Computed values

thermal ALD of ruthenium films on Ru(0001) from [Ru(acac)3] with consecutive O3 and H2 exposures, doses: 10 Pa for 2 s then 100 Pa for 10 s then 100 Pa for 10 s, with 5 s purges, acac: acetylacetonate by a mean-field microkinetic model on optB88-vdW//rev-vdW-DF2 (worse than guessing on published processes) (remark: this model missed its lab check; the model has no sink for the precursor's carbon, so any that stays limits growth; self-limited growth) → net Ru growth per cycle (200 °C) 1.0 atoms/nm², net Ru growth per cycle (300 °C) 1.1 atoms/nm², net Ru growth per cycle (400 °C) 0.83 atoms/nm²